Calculated properties

Y2Cu4As5 in I4/mmm, +1.6% uniaxial strain along [110], other dimensions held
functional: DFT-r2SCAN
nearest-neighbor distance averaged over all atoms: 2.610 Å
minimum first-shell distance around As: 2.443 Å
distance from arsenic to the furthest atom in its first coordination sphere: 3.044 Å

Hf$_2$ZrSn$_2$Se$_{10}$ in No. 164
functional: r²SCAN+D3(BJ)
hole effective mass (harmonic mean over directions): 0.310 m₀

CuMoO4-III in P-1, -2% biaxial strain in the (001) plane
functional: DFT-PBEsol
remark: doubtful
strain energy E$_s$: 6.836 meV/atom
⟨σ$_∥$⟩ (tension positive): -4.506 GPa

Hf$_2$PtSe$_3$Te$_3$ in No. 8
functional: HSE06+D3
theoretical E$_g$^dir: 0.871 eV

MnP-type molybdenum monoarsenide
functional: SevenNet-l3i5 (machine-learned potential)
cell volume per atom: 16.5 Å³ per atom

Ag$_2$GeSSe$_2$ in No. 36, -2.4% isotropic strain within the (001) plane
functional: DFT-HSE06
theoretical bandgap energy: 1.04 eV

HZn$_2$PSe$_5$ in No. 2
functional: HSE06@PBE
theoretical E$_g$^dir: 2.736 eV

YSc2S3 in P-3m1, -3% uniaxial strain along [11-20]
functional: DFT-HSE06
DOS near E$_F$ (about ±0.2 eV): 0.379 states/eV per atom

Cr$_2$NiCu in No. 123, with the lattice vectors of Cr$_2$PtCu
functional: DFT-PBEsol
magnetization M: 0.00 μB/atom

C$_{30}$H$_{32}$N$_2$O$_2$ in No. 2, under an applied pressure of 1 GPa
functional: HSE06+D3(BJ)
remark: without LO-TO splitting
highest-frequency Γ mode without LO–TO splitting: 3240 cm^-1

V$_5$Ru$_4$Ni in No. 123
functional: BLYP
DOS near E$_F$ (about ±0.2 eV): 1.424 states/eV per atom

CO$_2$ (carbon dioxide) in No. 167, under an applied pressure of 1 GPa
functional: r²SCAN+rVV10
electron band mass: 0.70 m₀